We ran PBEsol on the band of the skeletal bend at CH bonded to two C and Ru (mixed with the Ru-C stretch of C bonded to O and Ru; skeletal bend at Ru bonded to six C and O; the lower in wavenumber of 2 such; one mode per cell) at the reacting site after the step Ru(chd)(CO)3 → Ru(chd)(CO)2* + CO (chd = 1,3-cyclohexadiene) on hydroxylated α-cristobalite SiO2(101) (single silanols, 4.9 OH/nm²) (slab model with a cell area of 1.6 nm²) (remark: not checked against measurements; the product may have lower forms) and found that its infrared intensity (per cell, field normal to the surface) is 0.1 km/mol.
When the band of the Si-N stretch of NH2 bonded to Si (one mode per cell) at the reacting site after the step NH3(g) → NH2* + H* (at two bonded surface atoms (bare Si and bare Si)) on H-terminated Si(110) (apart from the reaction site) (slab model with a cell area of 1.3 nm²) is calculated with PBEsol (remark: not checked against measurements; the product may have lower forms), the infrared intensity (per cell, field normal to the surface) is 6.4 km/mol.